Computed values

Sc₄AsS₄ (I4/m) was studied in SevenNet-0 (machine-learned potential), where its volume equals 20.5 Å³ per atom.
cesium cyanide (Pmmn) was studied in HSE06, where its lattice constant a equals 4.826 Å, its lattice constant b equals 6.919 Å, its lattice constant c equals 5.737 Å, its density equals 2.755 g/cm³, its mean distance to the nearest neighbour equals 1.853 Å and its mean distance from Cs to its 8 nearest neighbours equals 3.417 Å. When CsCN (cubic, Pm-3m) is measured, the density is 3.34 g/cm³ (298 K).
Within GLLB-SC, Be₂SrAs₂ (P3̄m1) is found to have a calculated band gap of 1.34 eV.
Within PBEsol, Ga₉NAs₈ (P31m) is found to have an elastic constant C44 of 38.68 GPa, a Poisson's ratio (Hill average) of 0.257, a Vickers hardness (empirical estimate) of 6.554 GPa, a longitudinal speed of sound in a polycrystal of 4.948 km/s, a transverse speed of sound in a polycrystal of 2.830 km/s and an elastic Debye temperature of 338.6 K.